LiNbO3 (R3m) was studied in DFT-r2SCAN, where its NN Nb–O separation equals 1.86 Å and its NN Li–O separation equals 2.01 Å. Within DFT-r2SCAN, monoclinic Ba4SrAg2 (P21/m) is found to have a NN Sr–Ag separation of 3.21 Å and a NN Ba–Ag separation of 3.25 Å. tetragonal La2RuIrB2N2 (P-4m2) was studied in DFT-r2SCAN, where its NN B–N separation equals 1.48 Å, its NN Ir–B separation equals 2.24 Å, its NN Ru–B separation equals 2.24 Å and its NN La–N separation equals 2.52 Å. monoclinic La2Ir2Zn3 (C2/m) was studied in DFT-r2SCAN, where its NN Ir–Zn separation equals 2.56 Å and its NN La–Ir separation equals 2.90 Å. tetragonal Hf2Pd3Ag (P4mm) was studied in DFT-r2SCAN, where its NN Hf–Pd separation equals 2.74 Å, its first-neighbor distance r(Pd–Pd) equals 2.82 Å and its NN Pd–Ag separation equals 2.84 Å. Within DFT-r2SCAN, rhombohedral BaZrO3 (R-3) is found to have a NN Zr–O separation of 2.07 Å and a NN Ba–O separation of 2.60 Å. Within DFT-r2SCAN, orthorhombic MnRh6Zn5 (Cmmm) is found to have a NN Mn–Rh separation of 2.58 Å and a NN Rh–Zn separation of 2.58 Å. monoclinic RbK3Na2I6 (C2/m) was studied in r²SCAN+rVV10, where its NN Na–I separation equals 3.24 Å, its NN K–I separation equals 3.38 Å and its NN Rb–I separation equals 3.51 Å. rhombohedral Sc4Ru2PtIn (R-3m) was studied in DFT-r2SCAN, where its NN Sc–Pt separation equals 2.75 Å, its NN Sc–Ru separation equals 2.80 Å and its NN Sc–In separation equals 2.89 Å. Within DFT-r2SCAN, orthorhombic VIr2Zn2 (Cmmm) is found to have a NN V–Ir separation of 2.59 Å and a first-neighbor distance r(Zn–Zn) of 2.63 Å. Within r²SCAN+rVV10, orthorhombic Fr2BePo2 (Ibam) is found to have a NN Be–Po separation of 2.62 Å and a NN Fr–Po separation of 3.86 Å. Cr4RuIr3 (I4/mmm) was studied in DFT-r2SCAN, where its NN Cr–Ir separation equals 2.66 Å and its NN Cr–Ru separation equals 2.66 Å. rhombohedral Ca4CdSe5 (R-3m) was studied in r²SCAN+rVV10, where its NN Cd–Se separation equals 2.86 Å and its NN Ca–Se separation equals 2.95 Å. Within DFT-r2SCAN, tetragonal PbTh2N2 (I4/mmm) is found to have a NN Th–N separation of 2.33 Å and a NN Pb–Th separation of 3.82 Å. Within DFT-r2SCAN, GeO2 (P1) is found to have a NN Ge–O separation of 1.71 Å. monoclinic V3O5F (C2/m) was studied in r²SCAN+U, where its NN V–O separation equals 1.76 Å and its NN V–F separation equals 2.01 Å. cubic Ta6PtGa (Pm-3) was studied in DFT-r2SCAN, where its first-neighbor distance r(Ta–Ta) equals 2.56 Å, its NN Ta–Pt separation equals 2.88 Å and its NN Ta–Ga separation equals 2.89 Å. Within r²SCAN+U+rVV10, orthorhombic NaMnBr3 (Ama2) is found to have a NN Mn–Br separation of 2.46 Å and a NN Na–Br separation of 2.88 Å. Within DFT-r2SCAN, monoclinic SrHgF5 (C2/c) is found to have a NN Hg–F separation of 2.03 Å and a NN Sr–F separation of 2.40 Å. CoC6O2N6H8 (C2/m) was studied in r²SCAN+rVV10, where its NN O–H separation equals 0.98 Å, its NN C–H separation equals 1.09 Å, its NN C–N separation equals 1.16 Å and its NN Co–O separation equals 2.04 Å. trigonal Cs2LiRuCl6 (P-3m1) was studied in r²SCAN+rVV10, where its NN Ru–Cl separation equals 2.38 Å, its NN Li–Cl separation equals 2.51 Å and its NN Cs–Cl separation equals 3.56 Å. Within DFT-r2SCAN, rhombohedral Sr(PF6)Cl (R3m) is found to have a NN P–F separation of 1.61 Å, a NN Sr–F separation of 2.56 Å and a NN Sr–Cl separation of 2.98 Å. orthorhombic HfCo5P2 (Immm) was studied in DFT-r2SCAN, where its NN Co–P separation equals 2.12 Å and its NN Hf–P separation equals 2.75 Å. Within DFT-r2SCAN, hexagonal V2AsN (P63/mmc) is found to have a NN V–N separation of 2.06 Å and a NN V–As separation of 2.58 Å. Within r²SCAN+rVV10, triclinic C9H6O7Sr (P-1) is found to have a NN H–O separation of 0.99 Å, a NN H–C separation of 1.08 Å, a NN C–O separation of 1.23 Å, a first-neighbor distance r(C–C) of 1.38 Å and a NN Sr–O separation of 2.50 Å. Within DFT-r2SCAN, tetragonal ZrTiAg4 (P4/mmm) is found to have a first-neighbor distance r(Ag–Ag) of 2.84 Å, a NN Ti–Ag separation of 2.85 Å and a NN Zr–Ag separation of 2.94 Å. orthorhombic Ti5Rh6Sn (Immm) was studied in DFT-r2SCAN, where its NN Ti–Rh separation equals 2.60 Å and its NN Rh–Sn separation equals 2.67 Å. tetragonal Y4Rh2Zn (P4/mmm) was studied in DFT-r2SCAN, where its NN Y–Rh separation equals 2.97 Å and its NN Y–Zn separation equals 2.99 Å. Rh4SnGe3 (Pm) was studied in DFT-r2SCAN, where its NN Rh–Ge separation equals 2.46 Å and its NN Rh–Sn separation equals 2.61 Å. Within DFT-r2SCAN, monoclinic NaP4N7 (C2/c) is found to have a NN P–N separation of 1.57 Å and a NN Na–N separation of 2.43 Å. Hf3CoPd2Al3 (P-62m) was studied in DFT-r2SCAN, where its NN Co–Al separation equals 2.45 Å, its NN Pd–Al separation equals 2.72 Å and its NN Hf–Co separation equals 2.78 Å. monoclinic C4H5N5O4 (Pc) was studied in r²SCAN+rVV10, where its NN H–N separation equals 1.01 Å, its NN C–H separation equals 1.09 Å, its NN O–N separation equals 1.23 Å, its first-neighbor distance r(N–N) equals 1.30 Å and its NN C–N separation equals 1.32 Å.